Calculated properties

compound; symmetry; case; functional; remark; result; experiment
orthorhombic Ga2Al4P3As3; Pmm2; neutral gallium antisite on the aluminum site (Ga_Al) (site 1 of 4), cell size N_atoms = 24; LDA; -; "calculated largest gap near EF 1.243 eV; calculated ε(lowest unoccupied) − ε(highest occupied) 1.243 eV"; -
monoclinic Hf3CuGa3; C2/m; -; PBEsol; -; bulk elastic modulus 138 GPa; -
α-RuP4; P21/c; (010) surface, 9.3 Å film; HSE06; -; calculated energy gap 1.08 eV; bulk RuP4 (r, CdP4 type, P21/c): band gap 0.38 eV (powder, 300 to 500 K, thermal gap, twice the resistivity activation energy, resistivity vs temperature)
trigonal CuZnAs; P-3m1; -; PET-MAD-S 1.6 (machine-learned potential); without LO-TO splitting; highest Γ-point phonon frequency 227 1/cm; -
orthorhombic RbTlAu2I4; I222; (001) surface plane, 4.3 Å thin film; HISS+SOC; -; calculated energy gap 3.91 eV; -
tetragonal sodium zinc antimonide; P4/nmm; neutral zinc antisite on the sodium site (Zn_Na), biaxial ε∥ = -1.5% on (001), 24 atoms/cell; PBEsol; -; mean density of states in a window of roughly ±0.4 eV centred on EF 0.192 states/eV per atom; -
monoclinic InAl7P4As4; Pm; substitutional tellurium impurity at the phosphorus site (Te_P) (site 2 of 4), 1 in every 16 substituted; HSE06; doubtful: it includes the strain energy of another functional's geometry; substitution energy E_sub 1.81 eV; -
LiAuH2; R-3m; -; r²SCAN; -; directional harmonic mean hole mass ⟨1/mh*⟩⁻¹ 0.139 m0; -
tetragonal Ta4Nb5; I4/mmm; -; r²SCAN; -; mean density of states in a window of roughly ±0.2 eV centred on EF 1.364 states/eV per atom; -
RbCdGeAs2; P-1; (010) surface, 15.6 Å film; HSE06; -; "mean nearest-neighbor separation 2.688 Å; height difference between the highest and lowest nuclei in the film 13.96 Å; minimum interatomic distance 2.436 Å"; -
tetragonal Ag4Zn5Al; P4/mmm; (110) surface plane, 3.9 Å thin film; HSE06; doubtful: it includes the strain energy of another functional's geometry; specific surface energy 0.87 J m⁻²; -
tetragonal MgZn5O6; P-4m2; neutral magnesium monovacancy (V_Mg), cell size N_atoms = 48; LDA; -; "total spin moment per cell 1.944 μB; maximum site-projected spin moment 0.398 μB"; -
monoclinic V4CuAgGa2; Pm; -; HSE12s; -; calculated energy gap 0.00 eV; -
orthorhombic Sc4SbTe3; Cmmm; neutral scandium self-interstitial (Sc_i), cell size N_atoms = 32; mBEEF; -; mean density of states in a window of roughly ±0.4 eV centred on EF 0.672 states/eV per atom; -
YNb2Al4; I4/mmm; Ta substituting for Nb, 1 in 8; r²SCAN; -; substitution energy E_sub 0.17 eV; -
tetragonal Tl2SeBr6; I4/m; (101) surface plane, 11.8 Å thin film; r²SCAN; -; E_vac − E_VBM 6.87 eV; -
rhombohedral WTi2VC4; R-3m; -; PBEsol; -; mean density of states in a window of roughly ±0.4 eV centred on EF 0.365 states/eV per atom; -
orthorhombic ordered Sn0.5Ge0.5O2; Cmmm; substitutional boron impurity at the germanium site (B_Ge), 1 in every 8 substituted; r²SCAN; -; substitution energy E_sub 2.74 eV; -
tetragonal Mg3VRh4; P4/mmm; -; SCAN+rVV10; doubtful: it includes the strain energy of another functional's geometry; formation energy per atom -0.56 eV atom⁻¹; -
LiAlSe2; Pna21; (010) surface, 12.4 Å film; HSE06; -; CBM depth below vacuum 2.88 eV; -
hexagonal ScAgGa; P-62m; -; r²SCAN; -; V/N 18.3 Å³/atom; -
trigonal Mn2RuC6N6; P-31m; -; r²SCAN; -; maximum site-projected spin moment 4.393 μB; -
monoclinic Tl2TeCl2Br4; C2/m; (110) surface plane, 11.9 Å thin film; r2SCAN+rVV10; -; CBM depth below vacuum 4.22 eV; -
tetragonal Sn6SiO8; I-4m2; substitutional sodium impurity at the tin site (Na_Sn), 1 in every 12 substituted; HSE06; -; calculated ε(lowest unoccupied) − ε(highest occupied) 0.000 eV; -
Zr2Ta2WC5; C2/m; Ti substituting for Zr, 1 in 6; rev-vdW-DF2; doubtful: it includes the strain energy of another functional's geometry; substitution energy E_sub 0.22 eV; -
monoclinic Cr2AgS4; C2/m; (001) surface plane, 5.3 Å thin film; LDA; doubtful; maximum site-projected spin moment 0.001 μB; -
tetragonal Ba2Al7Ge; P-4m2; substitutional tin impurity at the aluminum site (Sn_Al) (site 3 of 5), 1 in every 28 substituted; PBEsol; -; substitution energy E_sub -0.23 eV; -
monoclinic PdAuAg4; C2/m; (100) surface plane, 17.0 Å thin film; r²SCAN; -; mean density of states in a window of roughly ±0.2 eV centred on EF 0.261 states/eV per atom; -
tetragonal Ru6RhAl7; P4/mmm; substitutional nickel impurity at the ruthenium site (Ni_Ru) (site 3 of 3), with 16.7% nickel; LDA; -; mean density of states in a window of roughly ±0.4 eV centred on EF 0.595 states/eV per atom; -
monoclinic Mg2Zn4S3Se3; Cm; neutral sulfur monovacancy (V_S) (site 1 of 3), cell size N_atoms = 24; HSE06; -; "calculated largest gap near EF 2.120 eV; calculated ε(lowest unoccupied) − ε(highest occupied) 2.120 eV"; -
monoclinic CoPtSe4; P2/m; two-dimensional (2D) nanosheet, 1-layer-thick film; optPBE-vdW; -; mean density of states in a window of roughly ±0.2 eV centred on EF 0.876 states/eV per atom; -
tetragonal Hf3Se2; I4/mmm; -; r2SCAN+rVV10; -; mean density of states in a window of roughly ±0.2 eV centred on EF 0.293 states/eV per atom; -